HSE06 (partly with r2SCAN force constants) + T-matrix and Boltzmann transport gives a lanthanum-on-indium substitution in c-In2O3 (1 × 10²⁰ cm⁻³ defects in the +2 charge state on C2 indium sites, excluding phonon scattering by free carriers) (remark: the same calculation in r2SCAN missed its lab check on dopants that give free carriers; the defect's scattering is probably a little low) an average defect scattering rate of 0.5 THz phonons from the force-constant difference alone of 0.37 ns⁻¹, an average defect scattering rate of 1 THz phonons from the force-constant difference alone of 7.7 ns⁻¹, an average defect scattering rate of 1.5 THz phonons from the force-constant difference alone of 66 ns⁻¹, an average defect scattering rate of 2 THz phonons from the force-constant difference alone of 110 ns⁻¹, an average defect scattering rate of 3 THz phonons from the force-constant difference alone of 120 ns⁻¹ and an average defect scattering rate of 4 THz phonons from the force-constant difference alone of 100 ns⁻¹.

r2SCAN + T-matrix and Boltzmann transport predicts that a substitutional selenium impurity in Si (N_defect = 1E+20 cm-3, zero defect charge) (remark: this method missed its lab check; rough, as its electronic state depends on the k-points; sensitive to a small gap between the defect's levels) has an average defect scattering rate of 1 THz phonons from the force-constant difference alone of 0.35 ns⁻¹, an average defect scattering rate of 1.5 THz phonons from the force-constant difference alone of 2.1 ns⁻¹, an average defect scattering rate of 2 THz phonons from the force-constant difference alone of 8.3 ns⁻¹, an average defect scattering rate of 3 THz phonons from the force-constant difference alone of 120 ns⁻¹, an average defect scattering rate of 4 THz phonons from the force-constant difference alone of 130 ns⁻¹ and an average defect scattering rate of 6 THz phonons from the force-constant difference alone of 84 ns⁻¹.

r2SCAN + T-matrix and Boltzmann transport predicts that a substitutional rhenium impurity in C in Fd-3m (charge state +1, 2 unpaired electrons, free-carrier scattering neglected, defect concentration 1 × 10²⁰ cm⁻³) (remark: this method missed its lab check on dopants that give free carriers; leaves out scattering by the defect's spin or reorientation) has an average defect scattering rate of 4 THz phonons from the force-constant difference alone of 0.55 ns⁻¹, an average defect scattering rate of 6 THz phonons from the force-constant difference alone of 3.0 ns⁻¹, an average defect scattering rate of 8 THz phonons from the force-constant difference alone of 11 ns⁻¹, an average defect scattering rate of 12 THz phonons from the force-constant difference alone of 150 ns⁻¹, an average defect scattering rate of 16 THz phonons from the force-constant difference alone of 210 ns⁻¹ and an average defect scattering rate of 24 THz phonons from the force-constant difference alone of 120 ns⁻¹.

PBEsol (partly with r2SCAN force constants) + T-matrix and Boltzmann transport gives a boron-on-oxygen substitution in ZnO (q = +3, B relaxed into a vacancy–B_i-like complex, phonon–electron scattering omitted, n_def = 1 × 10^20 cm^-3) (remark: the same calculation in r2SCAN missed its lab check on dopants that give free carriers; the defect's scattering is probably a little low; from a small supercell, whose images affect the defect strongly; the longest shear waves are probably too slow; the force constants are rough) an average defect scattering rate of 0.5 THz phonons from the force-constant difference alone of 0.30 ns⁻¹ and an average defect scattering rate of 1 THz phonons from the force-constant difference alone of 4.7 ns⁻¹.

HSE06 (partly with r2SCAN force constants) + T-matrix and Boltzmann transport predicts that a nickel interstitial defect in zinc-blende AlP (N_defect = 1E+20 cm-3, zero defect charge) (remark: the same calculation in r2SCAN missed its lab check; rough, as an atom is too loosely held to be harmonic) has an average defect scattering rate of 1 THz phonons from the force-constant difference alone of 0.032 ns⁻¹, an average defect scattering rate of 1.5 THz phonons from the force-constant difference alone of 0.23 ns⁻¹, an average defect scattering rate of 2 THz phonons from the force-constant difference alone of 1.3 ns⁻¹, an average defect scattering rate of 3 THz phonons from the force-constant difference alone of 110 ns⁻¹, an average defect scattering rate of 4 THz phonons from the force-constant difference alone of 110 ns⁻¹ and an average defect scattering rate of 6 THz phonons from the force-constant difference alone of 54 ns⁻¹.

HSE06 (partly with r2SCAN force constants) + T-matrix and Boltzmann transport gives a bismuth-on-aluminum substitution in sapphire (Al2O3) (charge +2, defect conc. 1E20 cm-3, w/o free-carrier scattering) (remark: the same calculation in r2SCAN missed its lab check on dopants that give free carriers; the defect's scattering is probably a little low) an average defect scattering rate of 2 THz phonons from the force-constant difference alone of 0.45 ns⁻¹, an average defect scattering rate of 3 THz phonons from the force-constant difference alone of 2.4 ns⁻¹, an average defect scattering rate of 4 THz phonons from the force-constant difference alone of 8.5 ns⁻¹, an average defect scattering rate of 6 THz phonons from the force-constant difference alone of 65 ns⁻¹, an average defect scattering rate of 8 THz phonons from the force-constant difference alone of 130 ns⁻¹ and an average defect scattering rate of 12 THz phonons from the force-constant difference alone of 170 ns⁻¹.